AlH(CH3)Cl adsorbed on Al/Ir-terminated IrAl(110) by rev-vdW-DF2 (remark: a bond is so stretched that an adsorbate may be little more than its pieces) -> nearest surface Ir distance from adsorbate Al 2.49 Å, nearest-neighbor distance from adsorbate Al to surface Al 2.87 Å, nearest surface Al distance from adsorbate Cl 2.50 Å, nearest surface Ir distance from adsorbate H 1.64 Å, Al–C bond distance in the adsorbate 1.96 Å, C–H bond distance in the adsorbate 1.10 Å